Formula & Space group & Case & Functional & Remark & Net spin moment of the cell [μB] & Largest spin moment on one atom [μB] \\
\hline
cubic strontium titanium trioxide & Pm$\bar{3}$m & neutral titanium vacancy defect, 40-site supercell & DFT-PBE & doubtful: the moment doesn't fit the electron count, so bands are partly filled on this k-mesh & 3.333 & 0.351 \\